Simulation summary

| Formula | Case | Functional | Remark | Result |
|---|---|---|---|---|
| interstitial H in amorphous In-Ga-Zn oxide (In:Ga:Zn = 3:2:1) | charge +1, as a hydroxyl whose O is bonded to Zn at 1.97 Å, Zn at 2.16 Å, In at 2.22 Å, with the next O 1.86 Å from H | DFT-r2SCAN | a learned potential made the glass; this method's wavenumbers just missed their lab check | O-H stretching mode frequency (harmonic) 3349 cm^-1; R_O-H 0.984 Å; Bader charge of H 0.60 e |
| N_O in a-InGaZnO4 (cooling rate 3 K/ps) | nearest neighbors of the original O atom: Ga (1.85 Å), Zn (1.97 Å), Zn (2.14 Å), In (2.21 Å) | DD-PBE0 | a learned potential made the glass; not checked against measurements, and a related check on crystals missed; a single hole may be bound too weakly; one site in one model; includes a lasting rearrangement of the glass | effective electron correlation energy (U) 0.21 eV |